Simulation summary

r2SCAN predicts that Sn2ZnHf6 (#189) has an average imaginary part of the interband relative permittivity (800–2500 nm) of 24.

r2SCAN gives HfRhAl5 (P4/mmm) an average imaginary part of the interband relative permittivity (800–2500 nm) of 18.